Relaxed structures from a DFT study of CH3NH2 adsorbed on Al-terminated NiAl(100)

They can include metastable forms and reference structures, such as a clean host or a free molecule. Learned potentials proposed many of the starting structures, and made any amorphous part.

A slab (Al48CH5NNi36), relaxed in rev-vdW-DF2 with the first 48 atoms held:
91
Lattice="10.3862 0 0 -3.9947 9.5872 0 0 0 25" pbc="T T F"
Al 1.997 0.4 6
Al 5.992 1.198 6
Al -0.399 1.997 6
Al 3.595 2.796 6
Al 7.59 3.595 6
Al 1.198 4.394 6
Al 5.193 5.193 6
Al -1.198 5.992 6
Al 2.796 6.791 6
Al 6.791 7.59 6
Al 0.399 8.389 6
Al 4.394 9.188 6
Ni 0 0 7.44
Ni 3.995 0.799 7.44
Ni 7.989 1.598 7.44
Ni 1.598 2.397 7.44
Ni 5.593 3.196 7.44
Ni -0.799 3.995 7.44
Ni 3.196 4.794 7.44
Ni 7.19 5.593 7.44
Ni 0.799 6.392 7.44
Ni 4.794 7.19 7.44
Ni -1.598 7.989 7.44
Ni 2.397 8.788 7.44
Al 1.997 0.4 8.881
Al 5.992 1.198 8.881
Al -0.399 1.997 8.881
Al 3.595 2.796 8.881
Al 7.59 3.595 8.881
Al 1.198 4.394 8.881
Al 5.193 5.193 8.881
Al -1.198 5.992 8.881
Al 2.796 6.791 8.881
Al 6.791 7.59 8.881
Al 0.399 8.389 8.881
Al 4.394 9.188 8.881
Ni 0 0 10.321
Ni 3.995 0.799 10.321
Ni 7.989 1.598 10.321
Ni 1.598 2.397 10.321
Ni 5.593 3.196 10.321
Ni -0.799 3.995 10.321
Ni 3.196 4.794 10.321
Ni 7.19 5.593 10.321
Ni 0.799 6.392 10.321
Ni 4.794 7.19 10.321
Ni -1.598 7.989 10.321
Ni 2.397 8.788 10.321
Al 2.013 0.404 11.777
Al 5.997 1.207 11.776
Al -0.416 1.985 11.776
Al 3.599 2.801 11.791
Al 7.58 3.581 11.774
Al 1.206 4.391 11.758
Al 5.188 5.173 11.776
Al -1.199 5.991 11.752
Al 2.795 6.808 11.777
Al 6.785 7.595 11.758
Al 0.404 8.396 11.773
Al 4.398 9.193 11.791
Ni 1.57 2.395 13.22
Ni -0.791 3.999 13.2
Ni 7.191 5.602 13.2
Ni 0.795 6.371 13.205
Ni 4.803 7.164 13.22
Ni -1.615 7.978 13.206
Ni 4.039 0.808 13.286
Ni 7.97 1.583 13.329
Ni 5.586 3.172 13.329
Ni 3.175 4.834 13.264
Ni 2.388 8.833 13.286
Ni -3.95 9.584 13.264
Al 2.043 0.404 14.646
Al -0.401 2 14.634
Al 3.532 2.826 14.634
Al 7.626 3.649 14.589
Al 1.177 4.397 14.62
Al 5.196 5.192 14.634
Al -1.2 5.989 14.613
Al 2.783 6.835 14.646
Al 6.802 7.571 14.62
Al 0.36 8.329 14.6
Al 4.447 9.141 14.634
Al 5.998 1.208 14.688
N 5.861 1.001 16.716
H 6.221 0.052 16.904
H 4.847 0.96 16.904
H 7.587 1.991 17.429
H 6.097 2.976 17.431
C 6.508 1.978 17.633
H 6.332 1.709 18.684

A slab (Al48CH5NNi36), relaxed in rev-vdW-DF2 with the first 48 atoms held:
91
Lattice="10.3862 0 0 -3.9947 9.5872 0 0 0 25" pbc="T T F"
Al 1.997 0.4 6
Al 5.992 1.198 6
Al -0.399 1.997 6
Al 3.595 2.796 6
Al 7.59 3.595 6
Al 1.198 4.394 6
Al 5.193 5.193 6
Al -1.198 5.992 6
Al 2.796 6.791 6
Al 6.791 7.59 6
Al 0.399 8.389 6
Al 4.394 9.188 6
Ni 0 0 7.44
Ni 3.995 0.799 7.44
Ni 7.989 1.598 7.44
Ni 1.598 2.397 7.44
Ni 5.593 3.196 7.44
Ni -0.799 3.995 7.44
Ni 3.196 4.794 7.44
Ni 7.19 5.593 7.44
Ni 0.799 6.392 7.44
Ni 4.794 7.19 7.44
Ni -1.598 7.989 7.44
Ni 2.397 8.788 7.44
Al 1.997 0.4 8.881
Al 5.992 1.198 8.881
Al -0.399 1.997 8.881
Al 3.595 2.796 8.881
Al 7.59 3.595 8.881
Al 1.198 4.394 8.881
Al 5.193 5.193 8.881
Al -1.198 5.992 8.881
Al 2.796 6.791 8.881
Al 6.791 7.59 8.881
Al 0.399 8.389 8.881
Al 4.394 9.188 8.881
Ni 0 0 10.321
Ni 3.995 0.799 10.321
Ni 7.989 1.598 10.321
Ni 1.598 2.397 10.321
Ni 5.593 3.196 10.321
Ni -0.799 3.995 10.321
Ni 3.196 4.794 10.321
Ni 7.19 5.593 10.321
Ni 0.799 6.392 10.321
Ni 4.794 7.19 10.321
Ni -1.598 7.989 10.321
Ni 2.397 8.788 10.321
Al 2.003 0.396 11.751
Al 5.993 1.217 11.775
Al -0.398 1.996 11.756
Al 3.601 2.809 11.779
Al 7.588 3.597 11.776
Al 1.217 4.402 11.777
Al 5.181 5.201 11.774
Al -1.215 5.984 11.774
Al 2.791 6.794 11.792
Al 6.781 7.58 11.779
Al 0.41 8.382 11.765
Al 4.394 9.168 11.777
Ni 0.018 0.006 13.205
Ni 3.999 0.792 13.204
Ni 8.009 1.575 13.22
Ni 1.599 2.378 13.205
Ni -0.769 3.986 13.22
Ni -1.59 7.987 13.204
Ni 5.588 3.244 13.283
Ni 3.22 4.797 13.33
Ni 7.145 5.579 13.281
Ni 0.74 6.377 13.264
Ni 4.798 7.168 13.33
Ni 2.387 8.848 13.264
Al 2.007 0.393 14.612
Al 5.985 1.25 14.648
Al -0.379 1.984 14.615
Al 3.567 2.74 14.632
Al 7.652 3.555 14.603
Al 1.204 4.372 14.635
Al -1.249 5.977 14.649
Al 2.73 6.834 14.588
Al 6.831 7.637 14.632
Al 0.38 8.401 14.616
Al 4.416 9.193 14.634
Al 5.185 5.201 14.687
N 5.385 5.062 16.716
H 5.39 4.048 16.909
H 6.346 5.39 16.904
H 3.417 5.369 17.42
H 4.454 6.824 17.415
C 4.428 5.747 17.625
H 4.685 5.567 18.678
